DFT results

r²SCAN predicts that an In atom (neighbours O at 2.10, 2.11, 2.12, 2.14 and 2.35 Å; nearest metal Zn at 2.99 Å; 4.77 Å from the defect) at an O vacancy (charge +1; the missing O was bonded to 2 In and 1 Ga; nearest metals Ga at 1.8 Å, In at 2.4 Å, In at 3.0 Å, Zn at 3.1 Å and In at 3.4 Å) in low-density a-InGaZnO$_{4}$ model with ρ = 5.53 g·cm⁻³ (remark: not checked against measurements; a learned potential made the glass; it may ionize in a larger cell; this method's Ga and In couplings were 30 to 70% too small in two measured radicals; the isotropic part lacks core polarization; this form is never the stable one in HSE06) has a Fermi contact term for ¹¹⁵In of 140 MHz, a smallest-magnitude eigenvalue of the In-115 hyperfine matrix of 137 MHz, an A$_{mid}$(¹¹⁵In) (hyperfine principal value of intermediate magnitude) of 138 MHz and a strongest principal hyperfine coupling to the indium-115 nucleus of 143 MHz.